{"formula": "gaseous Pd(NH2)(hfac)", "case": "name: amido(hexafluoroacetylacetonato)palladium", "xc": "B2GP-PLYP-D3(BJ)//ωB97X-D3(BJ)", "remark": "not checked against measurements", "adiabatic ionization energy [eV]": 8.49, "vertical electron affinity (VEA) [eV]": 1.90, "adiabatic electron affinity (AEA) [eV]": 2.38, "negative-ion vertical detachment energy [eV]": 3.26}
{"formula": "wurtzite-type Al0.67Sc0.33N(0001) capacitor with Ti-terminated TiN(111) electrodes at zero bias", "case": "8 cation planes thick, ordered alloy with zigzag chains of the rarer cation, rock-salt TiN strained to fit the film, abrupt single-domain model, with 1/3 N removed and 1/3 O added for each outermost cation at its top interface, polarized toward the top interface, at the interface that the polarization points toward", "xc": "r2SCAN+rVV10", "remark": "not checked against measurements; the electrode is strained by up to 5.6%", "interfacial Sc–Ti contact density (Sc in the film, Ti in the electrode) [per nm²]": 21.7, "shortest distance from a film scandium atom to an electrode titanium atom [Å]": 2.78, "mean contact distance between the film's scandium and the electrode's titanium atoms [Å]": 3.68, "interfacial Al–Ti contact density (Al in the film, Ti in the electrode) [per nm²]": 21.7, "shortest distance from a film aluminum atom to an electrode titanium atom [Å]": 2.94, "mean contact distance between the film's aluminum and the electrode's titanium atoms [Å]": 2.99}